Calculated properties

Mo(110), with half a layer of O in threefold hollows (2×1), surface Mo atom (bonded to O and 10 Mo, and to 2 O of the adsorbate; 1.1 Å below the adsorbate-free surface's top heavy atom) beside reacted acetylacetone (enol) (split into C5H7O2 (on Mo) and H (on Mo)), coverage 0.89 per nm² | r2SCAN ΔSCF on r2SCAN+rVV10 geometries (remark: its lab check passed, but had no case like this; other products may be lower) | Mo 3d5/2 BE (vs. E$_F$, one-point calibration to experiment): 228.41 eV | Mo 3d5/2 core-level shift with respect to the substrate line: 0.51 eV | Mo 3d5/2 BE shift from the substrate line (initial-state part only): 0.64 eV | final-state (screening) contribution to the Mo 3d5/2 binding energy shift from the substrate line: -0.13 eV